First-principles data

the gas-phase ion-pair formation e⁻ + WHF → WH⁺ + F⁻ + e⁻ / r2SCAN-D4//ωB97X-D3(BJ) (remark: not checked against measurements) / thermochemical threshold energy at 0 K 10.59 eV
gas-phase dissociative electron attachment e⁻ + Hf(MeCp)2Me(OMe) → Hf(MeCp)2Me⁻ + OCH3 / PBE0-D3(BJ)//ωB97X-D3(BJ) (remark: not checked against measurements) / thermochemical threshold energy at 0 K 4.25 eV
gas-phase dissociative ionization e⁻ + Mo(SiMe3)F5 → MoF5⁺ + SiMe3 + 2 e⁻ / B2GP-PLYP-D3(BJ)//ωB97X-D3(BJ) (remark: not checked against measurements; the neutral has a lower form) / thermochemical threshold energy at 0 K 11.52 eV
gas-phase ion-pair formation e⁻ + EtPO3H2 → PO(OH)2⁻ + C2H5⁺ + e⁻, parent molecule: ethylphosphonic acid / r2SCAN-D4//ωB97X-D3(BJ) (remark: not checked against measurements) / thermochemical threshold energy at 0 K 9.66 eV